Calculated properties

NbWFe4 [P63mc], (20-21) surface / DFT (PBEsol) / surface energy: 3.4 J/m2
Ba2IP(0001) surface [R-3m] / r2SCAN meta-GGA / surface energy: 0.3 J/m2
Ca2F12Li2NdY(01-12) surface [P3] / r2SCAN meta-GGA / surface energy: 0.7 J/m2
AlNi3Si2(30-31) surface [P6/mmm], ISPIN = 1 / r2SCAN meta-GGA / surface energy: 1.9 J/m2
Cr3N2(211) surface [I4/mmm] / r2SCAN+rVV10 / surface energy: 2.5 J/m2
In2O7Ti2(111) surface [C2/m] / r2SCAN meta-GGA / surface energy: 1.1 J/m2
In5SnBi3 [P-43m], (110) surface / r2SCAN+rVV10 / surface energy: 0.5 J/m2
AcFeGe2Ni(105) surface [I-4m2] / r2SCAN meta-GGA / surface energy: 1.1 J/m2
Al4Co2FeMn(001) surface [Imm2] / r2SCAN meta-GGA / surface energy: 2.0 J/m2
ordered Ba0.5Sr1.5Si(010) surface [Pmn21] / r2SCAN meta-GGA / surface energy: 0.6 J/m2
Cd3S2Se(010) surface [Cc] / r2SCAN+rVV10 / surface energy: 0.5 J/m2
InGe2As [I-42d], (001) surface / r2SCAN meta-GGA / surface energy: 0.6 J/m2
AlFe2Pa(210) surface [Fm-3m] / r2SCAN meta-GGA (remark: perhaps lowered by a distortion) / surface energy: 1.5 J/m2
BLiO4Si(010) surface [Pc] / r2SCAN meta-GGA / surface energy: 1.0 J/m2
CdF2ORb2(001) surface [Immm] / r2SCAN meta-GGA / surface energy: 0.2 J/m2
Ti3Se4 [P63/m], (10-10) surface / r2SCAN meta-GGA / surface energy: 0.6 J/m2
FeGaHHf(001) surface [P4/nmm] / DFT (PBEsol) / surface energy: 1.7 J/m2
NbVAsP [P21/m], (102) surface / r2SCAN meta-GGA / surface energy: 1.5 J/m2
BHMg2O4(001) surface [P21] / r2SCAN+rVV10 / surface energy: 0.7 J/m2
NiAs-type chromium monotelluride(10-10) surface / r2SCAN meta-GGA / surface energy: 0.5 J/m2
dicobalt boride(101) surface [I4/mcm] / r2SCAN meta-GGA / surface energy: 2.8 J/m2
CsFMoO3(100) surface [P-421m] / r2SCAN+rVV10 (remark: may be polar) / surface energy: 1.0 J/m2
GeHgNa2(110) surface [Cmcm] / r2SCAN+rVV10 / surface energy: 0.5 J/m2
LaRh2Ga2 [P4/nmm], (112) surface / r2SCAN meta-GGA / surface energy: 1.3 J/m2